We ran DFT (PBE) on MnP-type NiSi [Pnma, no. 62] (biaxially strained by -1% in the (100) plane) and found that its longest distance from Ni to its first shell of neighbours is 2.708 Å and its strain normal to the (100) plane is 0.818 %.